compound & space group & case & method & remark & principal ²⁹Si hyperfine value (smallest in size) [MHz] & principal ²⁹Si hyperfine value (middle in size) [MHz] & principal ²⁹Si hyperfine value (largest in size) [MHz] \\
\hline
4H-silicon carbide & P6$_{3}$mc, hexagonal & Sc-F pair (Sc$_{Si}$–F$_{i}$), 4H polytype, charge +1, spin 1/2, on the quasi-cubic site of Si, about Cs symmetry, nucleus: Si with 4 C at 1.86 to 1.89 Å, 4.47 Å from the atom with the most spin, mean of 2 alike & DFT-HSE06 & rough, as it's sensitive to the k-mesh; the isotropic part lacks core polarization & -0.05 & -0.28 & -7.66 \\